Simulation summary

According to PET-OMat-S (machine-learned potential), triclinic RbGaBrCl2 (P1, #1) has a speed of sound (shear waves, polycrystal) of 0.888 km s⁻¹ and a θD from elastic constants of 88.72 K.

According to r²SCAN, NiAg2Si (I-4m2) (remark: doubtful: it relaxed to a cell whose proportions differ from the given one's by over 8%) has an enthalpy of formation of 0.2 eV atom⁻¹.

At the r²SCAN level, CaLa2Zn (P4/mmm) (+0.8% biaxial strain in the (100) plane) shows a lowest q = 0 optical phonon frequency ν_opt (minus sign if imaginary) of 66.06 cm⁻¹.

According to r2SCAN-L, rock-salt TaC (Fm-3m) has a DOS near EF (about ±0.2 eV) of 0.317 states/eV per atom and an average Fermi velocity of 9.433 10⁵ m/s.

At the HSE level, orthorhombic Sr5Se4Te (Immm, #71) (+3.6% strain along [001], no Poisson relaxation) shows a theoretical band gap of 2.8 eV.

At the HSE level, monoclinic PbGe3O8 (P2/m, #10) shows a theoretical band gap of 2.1 eV.

According to DFT-LDA, tetragonal Pd5Ag intermetallic (P4/mmm, #123) has a volume per atom of 14 Å^3/atom.

At the r2SCAN+rVV10 level, tetragonal beryllium silver titanium sulfide (BeAg2TiS4) (I-42m, #121) shows a volume per atom of 20 Å^3/atom.

At the GGA-PBEsol level, orthorhombic BaAuInGa2 intermetallic (Imm2, #44) shows a longitudinal sound velocity vl (polycrystalline) of 3.425 km s⁻¹, a speed of sound (shear waves, polycrystal) of 1.826 km s⁻¹ and a θD from elastic constants of 211.6 K.

At the r²SCAN level, trigonal cadmium mercury manganese telluride (CdHgMn2Te4) (P3m1, #156) (with the lattice vectors of CdHgZn2Te4) (remark: without LO-TO splitting) shows an ω_max(Γ) of 206 cm⁻¹.

According to PET-OMat-S (machine-learned potential), AgGaGeSe4 (I-4) has a bulk modulus of 30 GPa.

According to GGA-PBEsol, cubic RhAsS (P213, #198) has a volume per atom of 16 Å^3/atom.

According to r2SCAN+rVV10, V6Mo (R-3) (+1.5% biaxial strain in the (0001) plane) has a volume per atom of 14 Å^3/atom.

According to PET-OMAD-S (machine-learned potential), orthorhombic Ti2TaMo3 intermetallic (Cmmm, #65) (+2% strain along [100], no Poisson relaxation) has a strain energy per atom of 4.014 meV/atom and a uniaxial stress (tension positive) of 4.043 GPa.

According to GGA-PBEsol, monoclinic La4Ir4NiPd intermetallic (C2/m, #12) has a longitudinal sound velocity vl (polycrystalline) of 3.694 km s⁻¹, a speed of sound (shear waves, polycrystal) of 1.502 km s⁻¹ and a θD from elastic constants of 184.2 K.

According to HSE, orthorhombic radium strontium sulfide (Ra2SrS3) (Immm, #71) has a theoretical smallest direct gap of 3.300 eV.